At the PET-OMAD-S (machine-learned potential) level, rock-salt SnAs (at 2 GPa) shows a shear modulus (Hill average) of 30.90 GPa, a Young's modulus (Hill average) of 81.91 GPa, an elastic constant C11 of 153.9 GPa, an elastic constant C12 of 40.46 GPa, an elastic constant C44 of 20.07 GPa and a Poisson's ratio (Hill average) of 0.326.
At the MACE-MPA-0 (machine-learned potential) level, AgScMg2 [No. 216] shows a shear modulus (Hill average) of 27.87 GPa, a Young's modulus (Hill average) of 72.24 GPa, an elastic constant C11 of 77.57 GPa, an elastic constant C12 of 49.78 GPa, an elastic constant C44 of 44.27 GPa and a Poisson's ratio (Hill average) of 0.296.
At the PET-OMAD-S (machine-learned potential) level, RhMo [No. 187] shows a shear modulus (Hill average) of 79.10 GPa, a Young's modulus (Hill average) of 212.5 GPa, an elastic constant C11 of 303.6 GPa, an elastic constant C12 of 188.7 GPa, an elastic constant C13 of 165.0 GPa and an elastic constant C33 of 392.2 GPa.
According to PET-OMat-S (machine-learned potential), Al3CaGe [No. 8] (remark: doubtful) has a shear modulus (Hill average) of 9.63 GPa, a Young's modulus (Hill average) of 27.31 GPa, a Poisson's ratio (Hill average) of 0.418, a longitudinal speed of sound in a polycrystal of 4.698 km/s, a transverse speed of sound in a polycrystal of 1.759 km/s and an elastic Debye temperature of 216.6 K.